Simulation summary

diamond cubic Si, Au substitutional neighboring a vanadium interstitial, charge 0, spin 1, about C3v symmetry, nucleus: Si with 4 Si at 2.36 to 2.42 Å and 1 V at 2.74 Å, 2.74 Å from the atom with the most spin, mean of 3 alike by HSE06 hybrid DFT (remark: the isotropic part lacks core polarization) → A_iso(²⁹Si) 4.12 MHz, ²⁹Si anisotropic hyperfine parameter b (with A∥ = a + 2b) -4.25 MHz
orthorhombic HfO2 (space group Pca21, #29), Si_Hf-Ti_Hf pair, charge -3, spin 3/2, about C1 symmetry, nucleus: Si with 3 O at 1.67 to 1.70 Å, part of the defect, 3.24 Å from the atom with the most spin by DD-PBE0 on HSE06 geometries (remark: a state with opposed spins is lower; the ground state is unsure; the electron may be partly the host's own; the isotropic part lacks core polarization) → A_iso(²⁹Si) -537 MHz, ²⁹Si anisotropic hyperfine parameter b (with A∥ = a + 2b) -19.9 MHz
4H-CSi (space group P63mc, #186), C_Si-Mg_Si pair, 4H polytype, charge -1, spin 1/2, on the quasi-cubic site of Si and the quasi-cubic site of Si, about C1 symmetry, nucleus: Si with 4 C at 1.87 to 1.92 Å, 4.29 Å from the atom with the most spin by HSE06 hybrid DFT (remark: the isotropic part lacks core polarization) → A_iso(²⁹Si) -5.23 MHz, ²⁹Si anisotropic hyperfine parameter b (with A∥ = a + 2b) -3.33 MHz
zincblende Si0.5Ge0.5, Sn_Ge-V_Si pair, an ordered alloy, charge +1, spin 1/2, about Cs symmetry, nucleus: Si with 3 Ge at 2.39 to 2.44 Å and 1 Sn at 2.71 Å, 4.37 Å from the atom with the most spin, mean of 2 alike by PBEsol on HSE06 geometries (remark: sensitive to the k-mesh; rough, as it's sensitive to the k-mesh; the isotropic part lacks core polarization) → A_iso(²⁹Si) -6.15 MHz, ²⁹Si anisotropic hyperfine parameter b (with A∥ = a + 2b) -1.69 MHz
β-N4Si3, Ag_Si defect, charge -1, spin 1, about Cs symmetry, nucleus: Si with 4 N at 1.64 to 1.75 Å, 3.0 Å from the atom with the most spin, mean of 2 alike by HSE06 hybrid DFT (remark: the isotropic part lacks core polarization) → A_iso(²⁹Si) 3.66 MHz, ²⁹Si anisotropic hyperfine parameter b (with A∥ = a + 2b) -0.34 MHz
quartz (O2Si) (space group P3221, #154), Ga_Si-K_i pair, charge +1, spin 1/2, about C1 symmetry, nucleus: Si with 4 O at 1.59 to 1.63 Å, 3.89 Å from the atom with the most spin by r2SCAN on HSE06 geometries (remark: HSE06, which gave the structure, may spread the hole too far; the isotropic part lacks core polarization) → A_iso(²⁹Si) 3.73 MHz, ²⁹Si anisotropic hyperfine parameter b (with A∥ = a + 2b) -0.48 MHz
corundum (Al2O3), Mg_Al-Si_Al pair, charge -1, spin 1/2, about C1 symmetry, nucleus: Si with 3 O at 1.69 to 1.74 Å, part of the defect and with the most spin by DD-PBE0 on HSE06 geometries (remark: this charge is never the stable one; the isotropic part lacks core polarization) → A_iso(²⁹Si) -2526 MHz, ²⁹Si anisotropic hyperfine parameter b (with A∥ = a + 2b) -50.3 MHz
zircon-type HfO4Si, P_Si-Si_Hf pair, charge 0, spin 1/2, about C1 symmetry, nucleus: Si with 3 O at 1.75 to 1.78 Å, part of the defect and with the most spin by r2SCAN on HSE06 geometries (remark: the isotropic part lacks core polarization) → A_iso(²⁹Si) -2613 MHz, ²⁹Si anisotropic hyperfine parameter b (with A∥ = a + 2b) -47.0 MHz